[HISS] regular Si-Si bond with added 2 F near the interface of SiO2 on Si(001) (model 3), located in Si, interface 1 at a distance of 1.6 Å (remark: one site in one model; shallow levels aren't counted): stable charge across the gap of Si = 0.00 e
[HISS] regular silicon-silicon bond near the interface of Si4O5N2 on Si(001), depth 1.0 Å in Si (interface 1), 1 O + 3 Si coordination (remark: one site in one model; shallow levels aren't counted): stable charge across the gap of Si = 0.00 e